Re (0001) on rock salt-type HfC (001); r²SCAN+rVV10; W_sep 3.67 J m-2; adhesion work (no more than twice the surface energy of the metal) 3.67 J m-2; contact angle 81.6 deg; interface spacing 2.28 Å
R-3m Bi2Te3(0001) on Cmc21 Ag5SbS4(110), fit 2; r²SCAN+rVV10; W_sep 0.264 J m-2; minimum distance across the interface d_min 2.96 Å; interface dipole barrier -0.215 eV